1. Cu1 Mg1 O12 P4 (C2/c): r2SCAN root mean square displacement (RMSD) of Cu along the crystallographic a axis at 298 K 0.078 Å, b-axis RMS displacement of Cu at 298 K 0.081 Å, 298 K rms displacement ⟨u_c²⟩^(1/2) of copper atoms 0.082 Å, root mean square displacement (RMSD) of Mg along the crystallographic a axis at 298 K 0.080 Å, b-axis RMS displacement of Mg at 298 K 0.078 Å, 298 K rms displacement ⟨u_c²⟩^(1/2) of magnesium atoms 0.088 Å
2. Cs1 Cu1 Se4 Sm2 (Cmcm): r2SCAN+rVV10 root mean square displacement (RMSD) of Cs along the crystallographic a axis at 298 K 0.111 Å, b-axis RMS displacement of Cs at 298 K 0.107 Å, 298 K rms displacement ⟨u_c²⟩^(1/2) of cesium atoms 0.130 Å, root mean square displacement (RMSD) of Sm along the crystallographic a axis at 298 K 0.089 Å, b-axis RMS displacement of Sm at 298 K 0.096 Å, 298 K rms displacement ⟨u_c²⟩^(1/2) of samarium atoms 0.096 Å
3. Li5CrBr8 (Cmmm): r2SCAN+U root mean square displacement (RMSD) of Li along the crystallographic a axis at 298 K 0.188 Å, b-axis RMS displacement of Li at 298 K 0.184 Å, 298 K rms displacement ⟨u_c²⟩^(1/2) of lithium atoms 0.179 Å, root mean square displacement (RMSD) of Cr along the crystallographic a axis at 298 K 0.116 Å, b-axis RMS displacement of Cr at 298 K 0.106 Å, 298 K rms displacement ⟨u_c²⟩^(1/2) of chromium atoms 0.110 Å
4. Ca1 Fe1 O1 Se1 (Cmc2₁): r2SCAN root mean square displacement (RMSD) of O along the crystallographic a axis at 298 K 0.101 Å, b-axis RMS displacement of O at 298 K 0.096 Å, 298 K rms displacement ⟨u_c²⟩^(1/2) of oxygen atoms 0.091 Å, root mean square displacement (RMSD) of Se along the crystallographic a axis at 298 K 0.095 Å, b-axis RMS displacement of Se at 298 K 0.106 Å, 298 K rms displacement ⟨u_c²⟩^(1/2) of selenium atoms 0.089 Å
5. CoB4O7 (Cmcm): r2SCAN+U root mean square displacement (RMSD) of Co along the crystallographic a axis at 298 K 0.060 Å, b-axis RMS displacement of Co at 298 K 0.069 Å, 298 K rms displacement ⟨u_c²⟩^(1/2) of cobalt atoms 0.069 Å, root mean square displacement (RMSD) of B along the crystallographic a axis at 298 K 0.058 Å, b-axis RMS displacement of B at 298 K 0.058 Å, 298 K rms displacement ⟨u_c²⟩^(1/2) of boron atoms 0.057 Å
6. Ni3 O6 Te1 (R3): r2SCAN+U 298 K rms displacement ⟨u_c²⟩^(1/2) of nickel atoms 0.067 Å, root-mean-square displacement of nickel perpendicular to the c axis at 298 K 0.063 Å, 298 K rms displacement ⟨u_c²⟩^(1/2) of tellurium atoms 0.051 Å, root-mean-square displacement of tellurium perpendicular to the c axis at 298 K 0.050 Å, 298 K rms displacement ⟨u_c²⟩^(1/2) of oxygen atoms 0.072 Å, root-mean-square displacement of oxygen perpendicular to the c axis at 298 K 0.068 Å
7. F5 Y1 Zn1 (C2/c): r2SCAN root mean square displacement (RMSD) of F along the crystallographic a axis at 298 K 0.137 Å, b-axis RMS displacement of F at 298 K 0.134 Å, 298 K rms displacement ⟨u_c²⟩^(1/2) of fluorine atoms 0.140 Å
8. Al2 Ru1 (I4/mmm): r2SCAN 298 K rms displacement ⟨u_c²⟩^(1/2) of ruthenium atoms 0.062 Å, root-mean-square displacement of ruthenium perpendicular to the c axis at 298 K 0.048 Å, 298 K rms displacement ⟨u_c²⟩^(1/2) of aluminum atoms 0.064 Å, root-mean-square displacement of aluminum perpendicular to the c axis at 298 K 0.068 Å
9. Gd1 S2 Tl1 (R-3m): r2SCAN+rVV10 298 K rms displacement ⟨u_c²⟩^(1/2) of thallium atoms 0.161 Å, root-mean-square displacement of thallium perpendicular to the c axis at 298 K 0.148 Å, 298 K rms displacement ⟨u_c²⟩^(1/2) of gadolinium atoms 0.110 Å, root-mean-square displacement of gadolinium perpendicular to the c axis at 298 K 0.080 Å, 298 K rms displacement ⟨u_c²⟩^(1/2) of sulfur atoms 0.104 Å, root-mean-square displacement of sulfur perpendicular to the c axis at 298 K 0.095 Å
10. CuGa5Te8 (P-42m): r2SCAN+rVV10 298 K rms displacement ⟨u_c²⟩^(1/2) of copper atoms 0.128 Å, root-mean-square displacement of copper perpendicular to the c axis at 298 K 0.137 Å, 298 K rms displacement ⟨u_c²⟩^(1/2) of gallium atoms 0.114 Å, root-mean-square displacement of gallium perpendicular to the c axis at 298 K 0.112 Å, 298 K rms displacement ⟨u_c²⟩^(1/2) of tellurium atoms 0.106 Å, root-mean-square displacement of tellurium perpendicular to the c axis at 298 K 0.110 Å
11. Mg2 Ni1 O3 (Immm): r2SCAN+U root mean square displacement (RMSD) of Mg along the crystallographic a axis at 298 K 0.063 Å, b-axis RMS displacement of Mg at 298 K 0.064 Å, 298 K rms displacement ⟨u_c²⟩^(1/2) of magnesium atoms 0.063 Å, root mean square displacement (RMSD) of Ni along the crystallographic a axis at 298 K 0.058 Å, b-axis RMS displacement of Ni at 298 K 0.057 Å, 298 K rms displacement ⟨u_c²⟩^(1/2) of nickel atoms 0.059 Å
12. Sc1 Si1 Sm1 (I4/mmm): r2SCAN 298 K rms displacement ⟨u_c²⟩^(1/2) of samarium atoms 0.074 Å, root-mean-square displacement of samarium perpendicular to the c axis at 298 K 0.083 Å, 298 K rms displacement ⟨u_c²⟩^(1/2) of scandium atoms 0.099 Å, root-mean-square displacement of scandium perpendicular to the c axis at 298 K 0.086 Å, 298 K rms displacement ⟨u_c²⟩^(1/2) of silicon atoms 0.081 Å, root-mean-square displacement of silicon perpendicular to the c axis at 298 K 0.084 Å